ScIr3, (111) surface slab, about 9 Å thick by rev-vdW-DF2 => DOS near EF (about ±0.2 eV) 1.026 states/eV per atom
TaMoC2 (Imm2), (100) surface, 4.4 Å film by vdW-DF2 => DOS near EF (about ±0.2 eV) 0.726 states/eV per atom
Ti2Ag (I4/mmm, tetragonal), (001) slab, 17.8 Å film by DFT (PBE) => DOS near EF (about ±0.2 eV) 1.290 states/eV per atom
Ti2CTe2 (I4/mmm, tetragonal), 2D sheet, 1 layer by DFT-LDA => DOS near EF (about ±0.2 eV) 0.864 states/eV per atom
InBi (F-43m), (110) surface, 19.3 Å film by DFT (PBE) (remark: doubtful) => DOS near EF (about ±0.2 eV) 0.066 states/eV per atom
In3TeSeS (P3m1, trigonal) by DFT (PBEsol) => DOS near EF (about ±0.2 eV) 0.431 states/eV per atom
NbSnS2Se2 (Pm), sheet, 1 layer by r²SCAN+rVV10 => DOS near EF (about ±0.2 eV) 0.363 states/eV per atom
Ti2S3Se (Cm, monoclinic) by DFT-LDA (remark: doubtful) => DOS near EF (about ±0.2 eV) 0.357 states/eV per atom